Calculated properties

## CaAlAsO (space group P63mc)
r²SCAN results
average second-order on-site IFC of Ca atoms: 93 N/m
average second-order on-site IFC of Al atoms: 245 N/m
average second-order on-site IFC of As atoms: 162 N/m
average second-order on-site IFC of O atoms: 178 N/m

## ZrCuSiAs-type LaZnAsO, T = 600 K
r²SCAN results
κph ∥ a: 3.7 W/(m·K)
lattice thermal conductivity along the b axis: 3.7 W/(m·K)
lattice thermal conductivity along [001]: 1.6 W/(m·K)

## Ca4O3F2 (space group C2/m, No. 12), T = 300 K
r²SCAN results
frequency ω at which the normalized cumulative κL of 100 nm grains reaches 50%: 119 1/cm
frequency ω at which the normalized cumulative κL of 100 nm grains reaches 90%: 242 1/cm

## double perovskite Sr2CaTeO6, holes
r²SCAN+SOC results
remark: The holes are so heavy that they may hop rather than move in bands, which the calculation assumes
absolute Seebeck coefficient S(T = 600 K) at doping level N = 1e+18 cm⁻³: 870 μV/K
absolute Seebeck coefficient S(T = 600 K) at doping level N = 1e+19 cm⁻³: 671 μV/K
absolute Seebeck coefficient S(T = 600 K) at doping level N = 1e+20 cm⁻³: 473 μV/K
absolute Seebeck coefficient S(T = 600 K) at doping level N = 1e+21 cm⁻³: 276 μV/K

## SrVSeO6 (space group P-31c, No. 163), T = 300 K
r²SCAN results
cubic anharmonicity of the forces at classical thermal amplitudes as a percentage of the harmonic term: 13
percentage share of four-phonon interactions in the scattering of heat-conducting phonons: 4
100 × κC/(κP + κC): 11

## SrCuScSeS2 (space group Cmcm, No. 63), holes
HSE06+SOC results
peak thermoelectric power factor per relaxation time at room temperature for a thermopower magnitude of 100 μV/K or more: 6.2 ×10¹⁰ W/(m K² s)

## K3SbSe4 (space group R3c, No. 161)
r²SCAN+rVV10 and r²SCAN results
stiffness coefficient c11: 22.2 GPa
stiffness coefficient c12: 13.4 GPa
stiffness coefficient c13: 14.5 GPa
stiffness coefficient c33: 29.2 GPa
stiffness coefficient c44: 10.0 GPa
stiffness coefficient c14: 3.3 GPa

## AlTi2O5 (space group Cmcm, No. 63)
PBEsol+U results
maximum polar LO phonon wavenumber: 860 1/cm

## HgZnSe2 (space group Cm, No. 8)
r²SCAN+SOC results
remark: The undoped crystal's own electrons and holes change the coefficient by 10 μV/K or more up to 10¹⁸ per cm³ at 600 K and up to 10¹⁹ at 900 K, and the second set's often at heavier doping and lower temperature too. Those values, of which some even have their sign reversed, hang on the gap, and on giving electrons and holes the same relaxation time. r2SCAN usually makes a gap too narrow. HSE06 gives these bands a gap of 0.84 eV
thermoelectric power of the undoped crystal at room temperature: -435 μV/K
thermoelectric power of the undoped crystal at 600 K: -231 μV/K
thermoelectric power of the undoped crystal at 900 K: -159 μV/K

## BaY2S4 (space group Cmcm, No. 63)
r²SCAN+rVV10 results
rms vibrational amplitude of S in the a direction at 298 K: 0.089 angstrom
b-axis RMS displacement of S at 298 K: 0.098 angstrom
root-mean-square displacement of sulfur along the c axis at 298 K: 0.100 angstrom

## LiAlCl4 (space group P21/c, No. 14)
r²SCAN results
phonon cut-off frequency ν_max: 554 1/cm
highest LO phonon frequency at Γ: 554 1/cm
phonon band centre: 207 1/cm
Debye temperature from the mean phonon frequency: 397 K
widest gap in the phonon density of states: 113 1/cm
zero-point vibrational energy: 38.5 meV atom⁻¹

## Zn2PtO4 (space group Imma, No. 74)
r²SCAN results
average second-order on-site IFC of Zn atoms: 156 N/m
average second-order on-site IFC of Pt atoms: 695 N/m
average second-order on-site IFC of O atoms: 231 N/m

## Cu2B2SeS3 (space group C2, No. 5)
r²SCAN+SOC results
thermoelectric power of the undoped crystal at 900 K: -485 μV/K

## hexagonal ZnIn2S4 (space group P-3m1)
r²SCAN+rVV10 results
remark: without LO-TO splitting
top zone-centre optical mode: 397 1/cm

## trirutile ZnTa2O6, conduction electrons
r²SCAN+SOC results
maximum PF/τ at room temperature: 20 ×10¹⁰ W/(m K² s)
maximum PF/τ at 600 K: 40 ×10¹⁰ W/(m K² s)
maximum PF/τ at 900 K: 50 ×10¹⁰ W/(m K² s)

## MgBe2Se3 (space group Cc, No. 9)
r²SCAN results
atomic volume: 19.9 Å3/atom